Simulation summary

r2SCAN+rVV10 run on tetragonal Ba2OTe (001) grown on cubic Ca3BiN (110), fit 2 finished: ideal work of separation = 0.433 J/m², closest atomic contact across the interface = 3.09 angstrom, interfacial dipole = -0.154 eV
r2SCAN+rVV10 run on F-43m AlSb(111)B on F-43m InP(111)A, fit 3 finished: ideal work of separation = 2.34 J/m², closest atomic contact across the interface = 2.39 angstrom, interfacial dipole = 0.498 eV
DFT-r2SCAN run on Mg4OSe3 (Pmn21) finished: atomic volume = 21.6 Å³ per atom
r2SCAN+rVV10 run on orthorhombic molybdenum trioxide (100) grown on tetragonal Ba3In2O6 (001) finished: ideal work of separation = 0.490 J/m², closest atomic contact across the interface = 2.76 angstrom, interfacial dipole = 2.60 eV
r2SCAN+rVV10 run on FeB-type titanium monoboride (001) grown on fcc copper (111) finished: ideal work of separation = 3.55 J/m², closest atomic contact across the interface = 2.09 angstrom, Φ(TiB) − Φ(Cu) = -1.20 eV
r2SCAN+rVV10 run on tetragonal tin (110) grown on hexagonal beryllium (10-11), fit 3 finished: ideal work of separation = 1.61 J/m², closest atomic contact across the interface = 2.52 angstrom, Φ(Sn) − Φ(Be) = -0.609 eV
r2SCAN+rVV10 run on hexagonal vanadium diboride (10-11) grown on wurtzite-stannite Cu2HgSiS4 (010) (remark: this method failed a lab check: work of separation) finished: ideal work of separation = 0.888 J/m²
r2SCAN+rVV10 run on P63/mmc Zr(0001) on Pbam Bi2Al4O9(010), fit 4 finished: closest atomic contact across the interface = 1.99 angstrom, interfacial dipole = 1.82 eV
r2SCAN+rVV10 run on orthorhombic beryllium silicon nitride (010) grown on orthorhombic aluminum tantalate (010) finished: ideal work of separation = 2.98 J/m², closest atomic contact across the interface = 1.72 angstrom, interfacial dipole = 1.34 eV
r2SCAN+rVV10 with HSE06 band edges run on wolframite-type zinc tungstate (111) deposited on cubic indium antimonide (110) finished: valence band offset E_v(ZnWO4) − E_v(InSb) = -3.39 eV, conduction band offset E_c(ZnWO4) − E_c(InSb) = 0.867 eV
r2SCAN with HSE06 band edges run on NbGe2 on GaAs(001) (remark: this method failed a lab check: a barrier's change between two contacts on one III–V crystal; this method failed a lab check: a barrier's change between two nitrides or other such compounds on Si or Ge) finished: n-type barrier height = 0.709 eV, p-type barrier height = 0.517 eV
r2SCAN+rVV10 with HSE06 band edges run on cubic xenon (110) deposited on tetragonal tristrontium silicate (110) finished: valence band offset E_v(Xe) − E_v(Sr3SiO5) = -3.20 eV, conduction band offset E_c(Xe) − E_c(Sr3SiO5) = -1.84 eV
r2SCAN+rVV10 run on yttrium fluoride (111)–titanium nitride (001) interface finished: interface spacing = 1.97 angstrom
DFT-r2SCAN run on Sc3Ni2Si3 (Cmcm) finished: shear elastic modulus = 82 GPa, Young's modulus (Y) = 203 GPa
r2SCAN+rVV10 run on boron oxide (01−11)–tungsten (110) interface finished: interface spacing = 2.16 angstrom
r2SCAN+rVV10 run on face-centered cubic gold (100) grown on Cu3Au-type NbIr3 (100) finished: ideal work of separation = 4.02 J/m², closest atomic contact across the interface = 2.72 angstrom, Φ(Au) − Φ(NbIr3) = 0.0828 eV